Mo (molybdenum), substitutional Sn impurity paired with a Mo vacancy, lowest-energy structure on the migration pathway
functional: PBEsol
remark: this method missed its lab check
Ω_rel: -2.3 Å^3

CHCHCHCC on Al-terminated Al3Ta(110)
functional: RPBE//rev-vdW-DF2
remark: the same calculation in rev-vdW-DF2 missed its lab check
formation energy ΔEf with respect to gaseous CH4 and H2: 7.84 eV

NiSi (nickel monosilicide) (space group Pnma, no. 62), unsupported Ø 1.09 nm nanowire with [100] axial orientation, made, Ni20Si20 per period, 40 atoms in total
functional: r²SCAN
remark: this method missed its lab check on elements' work functions; partly reconstructed from the ideal cut
electron work function: 4.74 eV

gas-phase reaction CH3CH2OH + Si(OH)3(Si(OH)3) → SiH(OH)3 + Si(OH)3(OCH2CH3), second reactant: a molecular model of an oxygen vacancy, which is an Si-Si bond; surface modeled: silica
functional: PBE0-D3(BJ)//ωB97X-D3(BJ)
remark: not checked against measurements
298 K reaction enthalpy: -125.2 kJ mol⁻¹

CsCl-type RuAl(110) / about 10 Å of melt-quenched Ta2N / CsCl-type RuAl(110) junction, mean value from 3 small supercells, layers from the bottom up, close-packed rows in parallel
functional: r²SCAN
remark: this method missed its lab check; a learned potential made the glass; the film has at least partly crystallized; it has moments that may be an artifact
lowest unrelaxed work of separation among the cuts: 4.29 J/m^2
relaxed work of separation at the weakest unrelaxed cut: 4.13 J/m^2

gaseous FeO⁻, quartet, anion of: iron monoxide
functional: ωB97X-D3(BJ)
zero-point energy EZP: 0.052 eV
harmonic frequency ωe: 839 cm-1

clean ruthenium (0001) surface, reaction Ru(tmm)(CO)3 → C7H5O3Ru* + H* (by C-H scission; Ru(tmm)(CO)3 = tricarbonyl(trimethylenemethane)ruthenium) at a full inhibitor layer of HCOOH (bound by HCOOH → CHO2* + ½ H2; 7.6 per nm²), less one molecule per cell,, surface cell area 1.57 nm², p = 10 Pa
functional: transition-state theory on optB88-vdW//r²SCAN+rVV10
remark: not checked against measurements; an unconfirmed saddle; assumes that the H is carried off; the inhibitors move aside, over an unknown barrier; with estimated vibrations
log10 of the net rate per site in s⁻¹ at 150 °C, ignoring competing reactions: -13.9
log10 of the net rate per site in s⁻¹ at 250 °C, ignoring competing reactions: -11.5
log10 of the net rate per site in s⁻¹ at 350 °C, ignoring competing reactions: -9.8

initially bare amorphous Al2O3, after adsorbing 7.2 HF per nm², removal of one surface atom as H2O(g), 1.11 nm² cell
functional: rev-vdW-DF2//r²SCAN+rVV10
remark: not checked against measurements; a rebuilt layer, which a real surface needn't reach; an upper bound; one patch of a glass that a learned potential made
minimum removal energy over the sites sampled, any ligands coming from the surface: 1.86 eV